Calculations on gaseous SeS2 (name: selenium disulfide) with ωB97X-D3(BJ) yield a centre-to-ligand Se–S distance of 2.048 Å and a θ(S–Se–S) of 112 degrees.